At the non-SCC DFTB+LJ (tight binding) level, a sheet of boron nitride in P-6m2 (1 layer thick) shows a hole effective mass mh* harmonically averaged over directions of 0.651 m_e.
According to GGA-PBE, tetragonal strontium hafnium oxide (remark: doubtful) has a hole effective mass mh* harmonically averaged over directions of 2.028 m_e.
At the PW91 level, Ba2SO5 in C2/m (remark: doubtful) shows a hole effective mass mh* harmonically averaged over directions of 3.073 m_e.
According to PBE+D3(BJ), a sheet of SnSSe in P2₁/m (2-layer stack) has a hole effective mass mh* harmonically averaged over directions of 0.429 m_e.
At the GGA-PBE level, a sheet of CdI2-type germanium(II) iodide (4-layer stack) shows a hole effective mass mh* harmonically averaged over directions of 3.796 m_e.
According to PBE+D3, GaInSe₂ in R3m has a hole effective mass mh* harmonically averaged over directions of 0.114 m_e.
At the GGA-PBEsol level, PbHfSi₄N₈ in R3m (remark: doubtful) shows a hole effective mass mh* harmonically averaged over directions of 1.902 m_e.
At the GGA-PBE level, Na₄SiGeO₆ in Cm shows a hole effective mass mh* harmonically averaged over directions of 3.965 m_e, a GH of 30.90 GPa, an isotropic Young's modulus in the Voigt–Reuss–Hill (VRH) scheme of 78.57 GPa, a max. Γ phonon freq. (computed cell) of 967.7 cm⁻¹, a mixing energy relative to Na₂SiO₃ and Na₂GeO₃ in the Cmc21 structure of 3.13 meV per atom and an isotropic Poisson ratio (VRH) of 0.271.
According to GGA-PBE, MnCdS₂ in Pmn2₁ has a hole effective mass mh* harmonically averaged over directions of 0.318 m_e, a GH of 16.91 GPa, an isotropic Young's modulus in the Voigt–Reuss–Hill (VRH) scheme of 46.12 GPa and a highest spin magnetic moment among all atomic sites of 4.149 Bohr magnetons.
At the revPBE+D3(BJ) level, BiSbBr₆ in C2 shows a hole effective mass mh* harmonically averaged over directions of 2.044 m_e.
According to PBE+D3(BJ), a sheet of CdI2-type MgI2 in P-3m1 (2 layers) has a hole effective mass mh* harmonically averaged over directions of 0.668 m_e.
At the GGA-PBEsol level, Sn₄P₄I₃Br in Cm shows a hole effective mass mh* harmonically averaged over directions of 0.594 m_e and a mixing energy relative to SnPI and SnPBr in the Cm structure of 0.921 meV per atom.